Calculated properties

## Na4Cd4P2BiSb (Pm)
DFT (PBEsol) results
bulk modulus B_0: 41 GPa

## MnFe2Pt (I4/mmm)
MACE-MPA-0 (machine-learned potential) results
remark: not the ground state; doubtful: it relaxed to a cell whose proportions differ from the given one's by over 8%
bulk modulus B_0: 148 GPa

## Hf6PtSe2 (P-62m)
DFT (PBEsol) results
bulk modulus B_0: 143 GPa

## BeCdHg2Te4 (I-4)
DFT (PBEsol) results
bulk modulus B_0: 46 GPa

## NiPtTe10 (C2/m)
SevenNet-l3i5 (machine-learned potential) results
bulk modulus B_0: 15 GPa

## Ti3Ta2NbGe4 (Amm2)
PET-OMat-S (machine-learned potential) results
bulk modulus B_0: 160 GPa

## YPSe4 (P-1)
rVV10 results
bulk modulus B_0: 23 GPa

## As (P21/c)
rVV10 results
bulk modulus B_0: 31 GPa
expt.: As (R-3m): bulk modulus = 59 GPa

## SiS2 (P42/nmc)
MACE-MPA-0+D3(BJ) (machine-learned potential) results
bulk modulus B_0: 33 GPa

## Ta2RuCoNi4 (Cmmm)
SevenNet-l3i5 (machine-learned potential) results
bulk modulus B_0: 222 GPa

## VIn4 (Im-3m)
MACE-MPA-0 (machine-learned potential) results
bulk modulus B_0: 54 GPa

## InGa6P7 (R3)
GFN1-xTB (tight binding) results
bulk modulus B_0: 71 GPa

## HfGe (Fm-3m)
AM05 results
bulk modulus B_0: 126 GPa

## H6SeSBr2 (R3m)
vdW-DF3-opt1 results
remark: doubtful: it relaxed to a cell whose proportions differ from the given one's by over 8%
bulk modulus B_0: 19 GPa

## Sc2BiSbSe6 (Cm)
r2SCAN+D3(BJ) results
bulk modulus B_0: 37 GPa

## Ba6CaMg (I4/mmm)
DFT (r2SCAN) results
remark: doubtful: it relaxed to a cell whose proportions differ from the given one's by over 8%
bulk modulus B_0: 9 GPa